{"formula": "hexagonal FeInO3", "xc": "the RPA on the spins' coupling (on r²SCAN+U's orbitals)", "lead of parallel spins by the RPA [meV per magnetic atom]": -194, "coupling across one anion by the RPA [meV]": -48.5}